DFT results

SrNi2Ga2, (001)-oriented slab, film thickness ~9 Å, plane indexed on the ordered lattice, Au replacing the outermost Ni atoms
functional: r²SCAN
electron work function: 4.22 eV

CoPt, (10-10)-oriented slab, about 9 Å thick, with aluminum in place of the outermost platinum
functional: GGA-PBEsol
electron work function: 5.04 eV

LaZn2GaGe(010) (Imm2), 8.6 Å thick layer
functional: LDA
electron work function: 4.09 eV

Ti3Zn2Ga(101) (P4/mmm), 8.1 Å thick layer
functional: LDA
electron work function: 4.07 eV